crystal & system & method & remark & result \\
\hline
bare Ru(0001) & reaction Ru(tmm)(CO)3 → Ru(tmm)(CO)2* + CO* (Ru(tmm)(CO)3 = tricarbonyl(trimethylenemethane)ruthenium) at a full inhibitor layer of pyridine (bound by pyridine → pyridine*; 2.5 per nm²), 1.57 nm² cell & rev-vdW-DF2//r²SCAN+rVV10 & not checked against measurements; the inhibitors move aside, over an unknown barrier & reaction energy (from the separated reactants to the adsorbed products) -0.61 eV \\
amorphous SiO$_{2}$ with 4.1×10¹⁴ OH/cm² & reaction [C2H3O2]* + Mo(C6H6)2 → [C2H3O2]Mo(C6H6)* + C6H6 at a full inhibitor layer of acetic acid (bound by AcOH + OH* → C2H3O2* + H2O; 3.4 per nm²), in-plane cell area 1.45 nm² & rev-vdW-DF2//r²SCAN+rVV10 & not checked against measurements; a structure isn't fully relaxed; one patch of a glass that a learned potential made; the slab has a lower form & reaction energy (from the separated reactants to the separated products) 1.29 eV \\